r²SCAN run on BaHfF6 (R-3) finished: high-frequency dielectric constant ε_∞ (r2SCAN) = 2.38
r²SCAN run on Be2PH (R-3m) finished: G = 58 GPa, Young's modulus (Y) = 141 GPa
r²SCAN run on Ca2Mg6SnN6 (R-3) finished: mean atomic volume = 13.5 A^3/atom
r²SCAN+rVV10 run on Th3Pd5-type Er3Si5 finished: formation energy from the elements = -0.73 eV/atom
Boltzmann equation in r²SCAN run on B2O3 (Imm2), temperature: 300 finished: average κ_L (r2SCAN, 300 K) = 140.4 W/(m·K), minimum principal component of κ_ph(300 K) from the BTE at the r²SCAN level = 100.52 W/(m·K), highest-to-lowest directional ratio of lattice thermal conductivity κ_l at room temperature obtained by solving the BTE with r2SCAN force constants = 1.98, mean ratio of phonon line width to phonon frequency at room temperature (DFT-BTE, r2SCAN) = 0.38 %, Wigner coherence term as a fraction of the total lattice thermal conductivity at room temperature (r2SCAN, Boltzmann transport) = 0.20 % [experimental value: B2O3 (amorphous): thermal conductivity 0.58 W/(m K) (300 K)]
r²SCAN run on Sc2TcBe (Fm-3m) finished: mean atomic volume = 16.5 A^3/atom
r²SCAN run on BeAu2SiTe4 (I-4) finished: G = 25 GPa, Young's modulus (Y) = 65 GPa
Boltzmann equation in r²SCAN run on Sr3Ta2O8 (C2/c) finished: Wigner coherence term as a fraction of the total lattice thermal conductivity at room temperature (r2SCAN, Boltzmann transport) = 10.00 %, highest-to-lowest directional ratio of lattice thermal conductivity κ_l at room temperature obtained by solving the BTE with r2SCAN force constants = 1.24, minimum principal component of κ_ph(300 K) from the BTE at the r²SCAN level = 3.59 W/(m·K), mean ratio of phonon line width to phonon frequency at room temperature (DFT-BTE, r2SCAN) = 2.50 %, average κ_L (r2SCAN, 300 K) = 4 W/(m·K)
r²SCAN run on SrCu4Sn2 (I4/mcm) finished: mass density = 7.43 g/cm³, energy relative to competing phases = 34 meV atom⁻¹, cohesive energy E_c = 3.65 eV/atom, electronic density of states at the Fermi level N(E_F) = 0.29 per eV per atom
r²SCAN run on Sc2TaB6 (P6/mmm) finished: G = 245 GPa, Young's modulus (Y) = 547 GPa
r²SCAN run on Sc2Fe (P-1) finished: K_0 = 69 GPa
r²SCAN+rVV10 run on Ga3GeSbAs2 (010) surface (Imm2) finished: specific surface energy = 0.70 J/m²